Computed values

HSE06 ΔSCF on r²SCAN+rVV10 geometries predicts that a surface O atom (bonded to 2 Al, and to Si of the adsorbate; 0.1 Å above the adsorbate-free surface's top heavy atom; one of 3 alike) beside reacted SiBr4 (split into Br3Si (on Al and O) and Br (on Al)) on bare α-Al2O3(0001) (coverage 0.73 per nm²) (remark: its lab check passed, but had no case like this; other products may be lower) has a core-level O 1s binding energy (from the vacuum level of the adsorbate-free surface, calibrated to one measured line) of 536.76 eV and a core-level O 1s binding-energy shift (relative to the substrate's own line) of 1.52 eV.
r²SCAN ΔSCF on r²SCAN+rVV10 geometries gives an O atom (in C6H15O3Si; bonded to C and Si; accepting an H bond from O) of the adsorbed product of the step O-H* + Si(OEt)4 → O-Si(OEt)3* + EtOH on a-SiO2 functionalized with OH at 4.1 groups/nm² (coverage 0.69 × 10¹⁴ cm⁻²) (remark: its lab check passed, but had no case like this; one small patch, and a learned potential made the glass; the surface is metastable, as it has a lower form; the product may have lower forms) a core-level O 1s binding energy (from the vacuum level of the adsorbate-free surface, calibrated to one measured line) of 538.16 eV, a core-level O 1s binding-energy shift (relative to the substrate's own line) of -0.05 eV, an initial-state part of the O 1s shift (relative to the substrate's own line) of -0.03 eV and a final-state (screening) part of the O 1s shift (relative to the substrate's own line) of -0.02 eV.
PBEsol ΔSCF on r²SCAN+rVV10 geometries predicts that a surface O atom (bonded to Hf, and to Hf of the adsorbate; accepting an H bond from O; 0.2 Å above the adsorbate-free surface's top heavy atom) beside the adsorbed product of the step (O)2Hf(NMe2)2* + H2O → (O)2Hf(NMe2)(OH)* + HNMe2 (earlier: Hf(NMe2)4 binds at O-H and loses NMe2 as HNMe2, then the grafted group loses NMe2 as HNMe2 to another O-H) on hydroxylated m-HfO2(-111) slab with 2.3 singly coordinated and 2.3 bridge-bonded OH groups per nm² of surface (coverage 0.76 × 10¹⁴ cm⁻²) (remark: its lab check passed, but had no case like this; the product may have lower forms) has a core-level O 1s binding energy (from the vacuum level of the adsorbate-free surface, calibrated to one measured line) of 534.53 eV and a core-level O 1s binding-energy shift (relative to the substrate's own line) of -0.82 eV.
HSE06 ΔSCF on r²SCAN+rVV10 geometries gives an O atom (in C6H15O3Si; bonded to C and Si; one of 2 alike) of reacted Si(OEt)4 (split into C6H15O3Si (on O and Zn) and C2H5O (on Zn)) on InGaZnO4 (amorphous, bare surface) (coverage 0.86 × 10¹⁴ cm⁻²) (remark: its lab check passed, but had no case like this; one small patch, and a learned potential made the glass; other products may be lower) a core-level O 1s binding energy (from the vacuum level of the adsorbate-free surface, calibrated to one measured line) of 538.35 eV and a core-level O 1s binding-energy shift (relative to the substrate's own line) of 2.31 eV.